crystal	space group	system	method	remark	volume [Å³/atom]
Fe2Ga2S5	P-3m1	-	rVV10	not the ground state	19.3
Pd2CuGa	P4/mmm	-0.8% biaxial strain in the (001) plane	PET-OMat-S (machine-learned potential)	-	14.1